When YTiCu5Pd (space group Pmm2) is calculated with GGA-PBEsol, the density of states N(E) averaged over approximately E_F ± 0.4 eV is 0.593 states/eV per atom and the mixing enthalpy with respect to Pmm2 YTiPd6 and Pmm2 YTiCu6 is -16.30 meV/atom.
We ran N12 on PdSi2P3 (space group Imm2) and found that its density of states N(E) averaged over approximately E_F ± 0.4 eV is 0.160 states/eV per atom.
When a neutral Cu vacancy in Pt2CuAl (space group Pmmm) (32-atom cell) is calculated with HSE06 hybrid DFT, the density of states N(E) averaged over approximately E_F ± 0.4 eV is 0.217 states/eV per atom.
We ran DFT-LDA on L11 PdAg (space group R-3m) and found that its density of states N(E) averaged over approximately E_F ± 0.4 eV is 0.513 states/eV per atom.